With r2SCAN meta-GGA, we obtain for Al₂Cu₆Ni₃Ir in P3m1 a DOS near EF (about ±0.4 eV) of 0.491 states/eV per atom.

With rev-vdW-DF2, we obtain for OsO4 in I-42m (at 2 GPa) a hole effective mass mh* harmonically averaged over directions of 3.652 m_e.